Ga1 Na1 O4 Si1 (No. 82); GGA-PBEsol (remark: without LO-TO splitting); ω_max(Γ) 912 1/cm
Hf1 Ti3 Zn2 (No. 164); GGA-PBEsol; bulk modulus K 117 GPa